With r²SCAN shifted to the HSE06 gap, we obtain for Cs2Cu3TiF12 in P21/c an E$_{onset}$ (direct absorption, α = 1/μm) of 5.21 eV, a computed energy difference ΔE (absorption onset minus band gap) of 0.29 eV, an E$_{onset}$ (direct absorption, α = 10/μm) of 5.82 eV, a linear absorption coefficient (direct transitions, 589 nm) of 0.00 per μm and a theoretical maximum power conversion efficiency of a 0.5 μm thick solar cell from direct absorption of 0.0 %.
With r²SCAN+rVV10 shifted to the HSE06 gap, we obtain for monoclinic PuKRb2Cl6 in No. 14 an E$_{onset}$ (direct absorption, α = 1/μm) of 6.10 eV, a computed energy difference ΔE (absorption onset minus band gap) of 2.36 eV, an E$_{onset}$ (direct absorption, α = 10/μm) of 6.35 eV, a linear absorption coefficient (direct transitions, 589 nm) of 0.00 per μm and a theoretical maximum power conversion efficiency of a 0.5 μm thick solar cell from direct absorption of 0.0 %.
Calculations on CaCuGe$_{2}$O$_{6}$ in P2$_{1}$/c with r²SCAN shifted to the HSE06 gap yield an E$_{onset}$ (direct absorption, α = 1/μm) of 4.18 eV, a computed energy difference ΔE (absorption onset minus band gap) of 0.03 eV, an E$_{onset}$ (direct absorption, α = 10/μm) of 5.86 eV, a linear absorption coefficient (direct transitions, 589 nm) of 0.00 per μm and a theoretical maximum power conversion efficiency of a 0.5 μm thick solar cell from direct absorption of 0.0 %.
With r²SCAN+rVV10 shifted to the HSE06 gap, we obtain for C16H20CoMo6N6O22 in P-1 an E$_{onset}$ (direct absorption, α = 1/μm) of 3.14 eV, a computed energy difference ΔE (absorption onset minus band gap) of 0.16 eV, an E$_{onset}$ (direct absorption, α = 10/μm) of 4.83 eV, a linear absorption coefficient (direct transitions, 589 nm) of 0.00 per μm and a theoretical maximum power conversion efficiency of a 0.5 μm thick solar cell from direct absorption of 3.0 %.
Calculations on PaTeClO6 in Imma with r²SCAN shifted to the HSE06 gap yield an E$_{onset}$ (direct absorption, α = 1/μm) of 4.20 eV, a computed energy difference ΔE (absorption onset minus band gap) of 0.74 eV, an E$_{onset}$ (direct absorption, α = 10/μm) of 4.80 eV, a linear absorption coefficient (direct transitions, 589 nm) of 0.00 per μm and a theoretical maximum power conversion efficiency of a 0.5 μm thick solar cell from direct absorption of 0.1 %.
Calculations on potassium difluorodioxoiodate in Pca2$_{1}$ with r²SCAN shifted to the HSE06 gap yield an E$_{onset}$ (direct absorption, α = 1/μm) of 5.75 eV, a computed energy difference ΔE (absorption onset minus band gap) of 0.04 eV, an E$_{onset}$ (direct absorption, α = 10/μm) of 5.81 eV, a linear absorption coefficient (direct transitions, 589 nm) of 0.00 per μm and a theoretical maximum power conversion efficiency of a 0.5 μm thick solar cell from direct absorption of 0.0 %.
Calculations on Na$_{5}$AgGe$_{2}$S$_{7}$ in C2/c with r²SCAN shifted to the HSE06 gap yield an E$_{onset}$ (direct absorption, α = 1/μm) of 3.37 eV, a computed energy difference ΔE (absorption onset minus band gap) of 0.43 eV, an E$_{onset}$ (direct absorption, α = 10/μm) of 3.63 eV, a linear absorption coefficient (direct transitions, 589 nm) of 0.00 per μm and a theoretical maximum power conversion efficiency of a 0.5 μm thick solar cell from direct absorption of 2.7 %.
With r²SCAN shifted to the HSE06 gap, we obtain for Mg$_{2}$InAlF$_{8}$ in C2/m an E$_{onset}$ (direct absorption, α = 1/μm) of 4.85 eV, a computed energy difference ΔE (absorption onset minus band gap) of 0.20 eV, an E$_{onset}$ (direct absorption, α = 10/μm) of 4.85 eV, a linear absorption coefficient (direct transitions, 589 nm) of 0.00 per μm and a theoretical maximum power conversion efficiency of a 0.5 μm thick solar cell from direct absorption of 0.0 %.
Calculations on CsRb$_{2}$Ca$_{2}$Br$_{7}$ in I4/mmm with r²SCAN+rVV10 shifted to the HSE06 gap yield an E$_{onset}$ (direct absorption, α = 1/μm) of 5.70 eV, a computed energy difference ΔE (absorption onset minus band gap) of 0.23 eV, an E$_{onset}$ (direct absorption, α = 10/μm) of 6.30 eV, a linear absorption coefficient (direct transitions, 589 nm) of 0.00 per μm and a theoretical maximum power conversion efficiency of a 0.5 μm thick solar cell from direct absorption of 0.0 %.
With r²SCAN shifted to the HSE06 gap, we obtain for Ag$_{3}$Mg$_{2}$P$_{5}$O$_{16}$ in P2/c an E$_{onset}$ (direct absorption, α = 1/μm) of 5.51 eV, a computed energy difference ΔE (absorption onset minus band gap) of 1.06 eV, an E$_{onset}$ (direct absorption, α = 10/μm) of 7.51 eV, a linear absorption coefficient (direct transitions, 589 nm) of 0.00 per μm and a theoretical maximum power conversion efficiency of a 0.5 μm thick solar cell from direct absorption of 0.0 %.
With r²SCAN shifted to the HSE06 gap, we obtain for Cs2(OH)F in P21/m an E$_{onset}$ (direct absorption, α = 1/μm) of 5.70 eV, a computed energy difference ΔE (absorption onset minus band gap) of 0.25 eV, an E$_{onset}$ (direct absorption, α = 10/μm) of 6.88 eV, a linear absorption coefficient (direct transitions, 589 nm) of 0.00 per μm and a theoretical maximum power conversion efficiency of a 0.5 μm thick solar cell from direct absorption of 0.0 %.
With r²SCAN shifted to the HSE06 gap+SOC, we obtain for Na$_{2}$TeBr$_{6}$ in R$\bar{3}$ an E$_{onset}$ (direct absorption, α = 1/μm) of 3.07 eV, a computed energy difference ΔE (absorption onset minus band gap) of 0.13 eV, an E$_{onset}$ (direct absorption, α = 10/μm) of 3.07 eV, a linear absorption coefficient (direct transitions, 589 nm) of 0.00 per μm and a theoretical maximum power conversion efficiency of a 0.5 μm thick solar cell from direct absorption of 3.6 %.
Calculations on Ba4Ti3O10 in I4/mmm with r²SCAN shifted to the HSE06 gap yield an E$_{onset}$ (direct absorption, α = 1/μm) of 3.54 eV, a computed energy difference ΔE (absorption onset minus band gap) of 0.32 eV, an E$_{onset}$ (direct absorption, α = 10/μm) of 3.98 eV, a linear absorption coefficient (direct transitions, 589 nm) of 0.00 per μm and a theoretical maximum power conversion efficiency of a 0.5 μm thick solar cell from direct absorption of 1.2 %.
Calculations on RbEu$_{2}$Br$_{5}$ in I4/mcm with r²SCAN+rVV10 shifted to the HSE06 gap yield an E$_{onset}$ (direct absorption, α = 1/μm) of 3.29 eV, a computed energy difference ΔE (absorption onset minus band gap) of 0.02 eV, an E$_{onset}$ (direct absorption, α = 10/μm) of 3.91 eV, a linear absorption coefficient (direct transitions, 589 nm) of 0.00 per μm and a theoretical maximum power conversion efficiency of a 0.5 μm thick solar cell from direct absorption of 2.3 %.
Calculations on Fr$_{2}$TcF$_{7}$ in C2/c with r²SCAN shifted to the HSE06 gap yield an E$_{onset}$ (direct absorption, α = 1/μm) of 6.03 eV, a computed energy difference ΔE (absorption onset minus band gap) of 2.16 eV, an E$_{onset}$ (direct absorption, α = 10/μm) of 6.44 eV, a linear absorption coefficient (direct transitions, 589 nm) of 0.00 per μm and a theoretical maximum power conversion efficiency of a 0.5 μm thick solar cell from direct absorption of 0.0 %.
With r²SCAN+rVV10 shifted to the HSE06 gap, we obtain for TbHI2 in R3m (remark: 4f levels left out) an E$_{onset}$ (direct absorption, α = 1/μm) of 3.98 eV, a computed energy difference ΔE (absorption onset minus band gap) of 0.33 eV, an E$_{onset}$ (direct absorption, α = 10/μm) of 4.06 eV, a linear absorption coefficient (direct transitions, 589 nm) of 0.00 per μm and a theoretical maximum power conversion efficiency of a 0.5 μm thick solar cell from direct absorption of 0.0 %.
With r²SCAN shifted to the HSE06 gap, we obtain for alpha-BaTi(PO$_{4}$)$_{2}$ an E$_{onset}$ (direct absorption, α = 1/μm) of 4.59 eV, a computed energy difference ΔE (absorption onset minus band gap) of 0.14 eV, an E$_{onset}$ (direct absorption, α = 10/μm) of 4.89 eV, a linear absorption coefficient (direct transitions, 589 nm) of 0.00 per μm and a theoretical maximum power conversion efficiency of a 0.5 μm thick solar cell from direct absorption of 0.0 %.
Calculations on C$_{8}$H$_{4}$O$_{4}$Sn in C2 with r²SCAN+rVV10 shifted to the HSE06 gap yield an E$_{onset}$ (direct absorption, α = 1/μm) of 3.46 eV, a computed energy difference ΔE (absorption onset minus band gap) of 0.04 eV, an E$_{onset}$ (direct absorption, α = 10/μm) of 4.39 eV, a linear absorption coefficient (direct transitions, 589 nm) of 0.00 per μm and a theoretical maximum power conversion efficiency of a 0.5 μm thick solar cell from direct absorption of 1.2 %.
With r²SCAN shifted to the HSE06 gap, we obtain for K$_{2}$CdO$_{2}$ in Pbcn an E$_{onset}$ (direct absorption, α = 1/μm) of 2.84 eV, a computed energy difference ΔE (absorption onset minus band gap) of 0.11 eV, an E$_{onset}$ (direct absorption, α = 10/μm) of 3.54 eV, a linear absorption coefficient (direct transitions, 589 nm) of 0.00 per μm and a theoretical maximum power conversion efficiency of a 0.5 μm thick solar cell from direct absorption of 6.4 %.
Calculations on Rb2In2SnO6 in C2/m with r²SCAN shifted to the HSE06 gap yield an E$_{onset}$ (direct absorption, α = 1/μm) of 4.32 eV, a computed energy difference ΔE (absorption onset minus band gap) of 0.53 eV, an E$_{onset}$ (direct absorption, α = 10/μm) of 4.89 eV, a linear absorption coefficient (direct transitions, 589 nm) of 0.00 per μm and a theoretical maximum power conversion efficiency of a 0.5 μm thick solar cell from direct absorption of 0.0 %.
With r²SCAN+rVV10 shifted to the HSE06 gap, we obtain for C$_{11}$H$_{14}$BrNO$_{3}$ in P2$_{1}$ an E$_{onset}$ (direct absorption, α = 1/μm) of 5.76 eV, a computed energy difference ΔE (absorption onset minus band gap) of 0.03 eV, an E$_{onset}$ (direct absorption, α = 10/μm) of 5.76 eV, a linear absorption coefficient (direct transitions, 589 nm) of 0.00 per μm and a theoretical maximum power conversion efficiency of a 0.5 μm thick solar cell from direct absorption of 0.0 %.
Calculations on K$_{3}$Sc$_{2}$RhO$_{6}$ in C2/m with r²SCAN shifted to the HSE06 gap yield an E$_{onset}$ (direct absorption, α = 1/μm) of 4.04 eV, a computed energy difference ΔE (absorption onset minus band gap) of 0.11 eV, an E$_{onset}$ (direct absorption, α = 10/μm) of 4.14 eV, a linear absorption coefficient (direct transitions, 589 nm) of 0.00 per μm and a theoretical maximum power conversion efficiency of a 0.5 μm thick solar cell from direct absorption of 0.0 %.
With r²SCAN+rVV10 shifted to the HSE06 gap, we obtain for C$_{15}$H$_{11}$BrO in P$\bar{1}$ an E$_{onset}$ (direct absorption, α = 1/μm) of 3.16 eV, a computed energy difference ΔE (absorption onset minus band gap) of 0.17 eV, an E$_{onset}$ (direct absorption, α = 10/μm) of 3.26 eV, a linear absorption coefficient (direct transitions, 589 nm) of 0.00 per μm and a theoretical maximum power conversion efficiency of a 0.5 μm thick solar cell from direct absorption of 3.2 %.
Calculations on cobalt sesquioxide in Pbca with r²SCAN+U shifted to the HSE06 gap yield an E$_{onset}$ (direct absorption, α = 1/μm) of 3.66 eV, a computed energy difference ΔE (absorption onset minus band gap) of 0.10 eV, an E$_{onset}$ (direct absorption, α = 10/μm) of 3.81 eV, a linear absorption coefficient (direct transitions, 589 nm) of 0.00 per μm and a theoretical maximum power conversion efficiency of a 0.5 μm thick solar cell from direct absorption of 0.7 %.